Computed values

BaGaH5 (P21) / PBEsol / lattice constant a: 4.907 Å / lattice constant b: 4.520 Å / lattice constant c: 8.333 Å / density: 3.811 g/cm³ / mean distance to the nearest neighbour: 1.869 Å / β of the conventional cell: 90.14 °
MgZnPbSnS4 (P2/m), +1.2% uniaxial strain along [010] / r2SCAN+rVV10 / energy relative to the unstrained cell: 0.634 meV/atom / uniaxial stress, positive in tension: 0.807 GPa
PbTiMg2 (C2/m, no. 12) / r2SCAN / lattice constant a: 6.080 Å / lattice constant b: 6.083 Å / lattice constant c: 4.442 Å / density: 6.139 g/cm³ / mean distance to the nearest neighbour: 3.040 Å / mean distance from Ti to its 12 nearest neighbours: 3.074 Å
Hg3Cd2Te5 (R3m, no. 160), ε_biax = -3% in the (0001) plane / PBEsol / lowest optical phonon at the zone centre (negative if imaginary): 15.99 cm⁻¹